DFT results

- NaCuH2S2 [No. 49], under biaxial strain of +0.5% in the (010) plane: GGA-PBE electron band mass 0.34 m0
- LaPtSb [No. 216]: WC electron band mass 0.04 m0
- Zn3InAlO6 [No. 160]: DFT-LDA electron band mass 0.17 m0
- Sn2SiGeO8 [No. 71], under biaxial strain of -0.75% in the (001) plane: GGA-PBE electron band mass 0.24 m0
- Ag2Al2SeS3 [C2]: PBE+D3(BJ) electron band mass 0.20 m0
- TiO2(B), under biaxial strain of +2.4% in the (001) plane: GFN1-xTB (tight binding) (remark: doubtful) electron band mass 2.76 m0 [measured: unstrained TiO2 (anatase, I41/amd): electron mass = 1 m_e (single crystal)]
- CsKAgBiBr6 [No. 216]: GGA-PBEsol electron band mass 0.28 m0
- Rb12IClBr10 [C2/m], at 1.5 GPa: GGA-PBEsol electron band mass 0.30 m0
- PbZrSe3 [No. 99]: GGA-PBE (remark: doubtful) electron band mass 0.47 m0
- Si2GeO6 [No. 21], under biaxial strain of -2.4% in the (001) plane: GGA-PBE electron band mass 0.54 m0
- Sc2TaVO8 [No. 82]: r²SCAN electron band mass 3.42 m0
- Cs4GaNbCl12 [No. 166]: GGA-PBEsol (remark: doubtful) electron band mass 3.00 m0
- HfSi3C4 [No. 156]: GGA-PBEsol electron band mass 0.42 m0
- TiSO5 [Pnma], +1.5% shear strain between [100] and [001]: GGA-PBE (remark: doubtful) electron band mass 1.13 m0
- KCuTiN2 [No. 115], under biaxial strain of +0.5% in the (001) plane: DFT-LDA (remark: doubtful) electron band mass 0.48 m0
- PbSrTi2O6 [No. 99]: PW91 (remark: doubtful) electron band mass 0.63 m0
- HfZrSi2O8 [Amm2], at 1.5 GPa: GGA-PBEsol electron band mass 0.38 m0
- karrooite (MgTi2O5), under biaxial strain of +2% in the (100) plane: GGA-PBEsol (remark: doubtful) electron band mass 1.88 m0
- LiAgNb2O6 [R3]: WC (remark: doubtful) electron band mass 2.08 m0
- fluorite CaF2, [001], [110] shear strain component = +6.75%: r²SCAN electron band mass 0.56 m0
- cubic perovskite CsCdF3 [Pm-3m], -2.4% biaxial strain in the (001) plane: GGA-PBE electron band mass 0.41 m0
- BaSrZr2O6 [No. 44]: GGA-PBEsol electron band mass 0.65 m0
- Mo2SSe3, two-dimensional (2D) nanosheet, isotropic in-plane strain of +0.75%: GGA-PBEsol electron band mass 0.52 m0
- MgCdPb2O4 [No. 6], [001], [010] shear strain component = +5.4%: GGA-PBE electron band mass 0.60 m0
- B5P3Sb2 [No. 160]: r²SCAN electron band mass 0.31 m0
- LiCaInF6 [No. 163]: PBE+D3 electron band mass 0.68 m0
- inverse spinel MgGa2O4 [No. 74], [010] axis strained uniaxially by -0.8%: GLLB-SC electron band mass 0.32 m0
- In4Al2P3As3 [No. 25]: r²SCAN+D3(BJ) electron band mass 0.10 m0
- SiGe [P3m1], at 4 GPa: GGA-PBEsol (remark: doubtful: the gap is so narrow that the bands may be inverted) electron band mass 0.34 m0
- α-KBH4 [No. 216], [110] axis strained uniaxially by -2%: GGA-PBE (remark: doubtful) electron band mass 0.69 m0
- W2MoO9 [No. 65], -2.25% biaxial strain in (001), no Poisson relaxation: r²SCAN (remark: doubtful) electron band mass 0.26 m0
- Cu2InGaO4 [C2/m], +1% uniaxial strain along [001]: DFT-LDA electron band mass 0.46 m0